Calculated properties

At the r²SCAN level, an O vacancy near the interface of SiO2 on 4H-SiC, polar (0001)/(000-1) faces (0.4 Å into the amorphous SiO2 from interface 2, the C face, (000-1), of 4H-SiC against SiO2, total charge 0, reaction: Si-C + H2O → Si-OH + H-C) (remark: one path at one site in one model; not checked against measurements) shows an initial-state energy relative to the isolated neutral site and gas-phase H2O of 0.98 eV, a relative energy of the transition state (zero: separated neutral site and H2O gas molecule) of 1.19 eV and a final-state energy, E_FS, with the bare neutral site and H2O in the gas phase as the energy zero of -1.94 eV. According to HSE06, V_O near the a-SiO2/a-InGaZnO4 interface (5.9 Å into the amorphous SiO2 from interface 2, total charge 0, reaction: Si-Si + H2O → Si-OH + H-Si) (remark: one path at one site in one model; not checked against measurements) has an initial-state energy relative to the isolated neutral site and gas-phase H2O of -0.10 eV, a relative energy of the transition state (zero: separated neutral site and H2O gas molecule) of 1.86 eV and a final-state energy, E_FS, with the bare neutral site and H2O in the gas phase as the energy zero of 0.04 eV.